Computed values

At the HISS level, the O_F defect in F6FrRh (R-3, rhombohedral) (site fraction 1/18) shows a calculated gap between the highest occupied and lowest unoccupied levels of 2.662 eV, a net μ_spin per cell of 1 Bohr magnetons and a maximum local spin moment of 1.292 Bohr magnetons.

According to DFT-r2SCAN, the W_Nb defect in Al2CNb3 (P4132, cubic) (site fraction 1/12) has a calculated gap between the highest occupied and lowest unoccupied levels of 0.000 eV.

At the DFT-HSE06 level, a two-dimensional structure of tungsten difluoride dioxide shows a calculated gap between the highest occupied and lowest unoccupied levels of 1.347 eV.

At the GAM level, the neutral V_S defect in a sheet of NiSTe (36-atom simulation cell) shows a calculated gap between the highest occupied and lowest unoccupied levels of 0.000 eV.

According to optB88-vdW, Hg7Se2Te5 (P1, triclinic) has a calculated gap between the highest occupied and lowest unoccupied levels of 0.000 eV.

According to r2SCAN+D3(BJ)-ATM, the neutral V_In defect (site 1 of 7) in As6In7Sb (P1, triclinic) (28-atom simulation cell) has a calculated gap between the highest occupied and lowest unoccupied levels of 0.000 eV.

According to DFT-HSE06, the neutral Pb_i defect in ordered PbSe0.75Te0.25 (Cmmm, orthorhombic) (32-atom simulation cell) has a calculated gap between the highest occupied and lowest unoccupied levels of 0.020 eV.

According to DFT-HSE06, Ba8Mg4AsO11 (C2) has a calculated gap between the highest occupied and lowest unoccupied levels of 0.000 eV.

According to DD-RSH-CAM, the neutral V_Se defect (site 2 of 5) in Cd3SSe5Zn3 (P3m1, trigonal) (36-atom simulation cell) has a calculated gap between the highest occupied and lowest unoccupied levels of 1.861 eV.

According to DFT-HSE06, the Cr_Li defect in FeLa2LiO6 (R-3, rhombohedral) (site fraction 1/4) (remark: not the ground state) has a calculated gap between the highest occupied and lowest unoccupied levels of 2.078 eV, a net μ_spin per cell of 17 Bohr magnetons and a maximum local spin moment of 3.460 Bohr magnetons.

At the DFT-r2SCAN level, the S_Cl defect (site 2 of 2) in rubidium chloride (R3m, rhombohedral) (doped with 12.5% sulfur) (remark: doubtful) shows a calculated gap between the highest occupied and lowest unoccupied levels of 0.986 eV.

According to DFT-PBEsol, the neutral V_P defect (site 4 of 8) in ordered In0.125Ga0.75Al0.125P (P1, triclinic) (32-atom simulation cell) has a calculated gap between the highest occupied and lowest unoccupied levels of 0.000 eV.